Q: What does rigid-ion Morse (force field) give for Ca₃SiO₅ in P4̄3m?
A: The K0 is 100 GPa.

Q: What does r2SCAN give for Sc₅FeSe₆ in P3̄1m (remark: not the ground state)?
A: The K0 is 71 GPa.

Task: estimate the PBEsol result for Rb₂PtO₂ in Immm.
Answer: K0 61 GPa

Task: estimate the MACE-MPA-0 (machine-learned potential) result for BaPdBiO6 in P312.
Answer: K0 74 GPa